Calculated properties

Crystal	Space group	Method	E_f [eV/atom]
ScCoSi2	Pnma	r2SCAN	-0.7
YCrOSe2	C2/m	r2SCAN	-2.1
Li₂Ba₂CeSe₅	C2/m, no. 12	r²SCAN+rVV10	-2.0
RbKAl₂Cl₈	R-3, no. 148	r²SCAN+rVV10	-2.1